DFT results

| formula | case | functional | remark | reactive adsorption energy relative to the gas-phase molecule (negative = exothermic) [eV] |
|---|---|---|---|---|
| Cl₂ adsorption complex on clean Cu(111) | coverage 1.14 per nm², reacted: split into 2 × Cl (on Cu), 1 Cl-Cl bond opened | rev-vdW-DF2 | the same calculation in r2SCAN+rVV10 missed its lab check | -3.96 |